Computed values

According to r2SCAN meta-GGA, the coincidence interface of Ru(0001) with N-terminated WC-type TaN(0001) (16:13 supercell match, relative rotation 13.9°, with the strain (2.2% and 2.2%) applied to TaN) (remark: an idealized interface) has a lowest formation energy of an interfacial Ru vacancy (against bulk Ru) of 0.56 eV and a lowest formation energy of an interfacial Ru interstitial (against bulk Ru) of 5.09 eV.